Simulation summary

With MACE-MPA-0 (machine-learned potential), we obtain for BaCdSnO4 (Pmc2_1) a polycrystalline shear modulus in the Voigt-Reuss-Hill approximation of 35.29 GPa, a VRH Young's modulus of 90.14 GPa, a highest Γ-point phonon frequency of the simulation cell of 527.6 cm^-1, an energy of mixing ΔE_mix (reference states: Ba2SnO4 and Cd2SnO4, both in space group Pbam) of 9.888 meV/atom, a polycrystalline Poisson's ratio ν (Hill average) of 0.277 and a polycrystalline longitudinal sound velocity of 4.235 km/s.